DFT results

We ran DFT (r2SCAN) on the Ru-Co-Ni compound Ru2Co5Ni3 [P3m1] and found that its calculated bandgap is 0.00 eV.
We ran hybrid DFT (HSE06) on GeClBr [C2/m] and found that its calculated bandgap is 3.32 eV.
When lanthanum oxide (La4O3) [I4/mmm] is calculated with HSEsol, the calculated bandgap is 0.00 eV.
We ran DFT (PBEsol) on orthorhombic CaZrO3 [Pnma] (+1.6% (010) biaxial strain) and found that its calculated bandgap is 3.90 eV.